DFT results

formula & case & method & remark & first-neighbour distance of the Ga atom [angstrom] \\
\hline
interstitial Ga in amorphous Al₃O₃N & q = 0, ensemble mean over amorphous models, lowest-energy site in each & r²SCAN & this method missed its lab check; a learned potential made the glass; charge or spin leaves the guest in some cells & 2.02 \\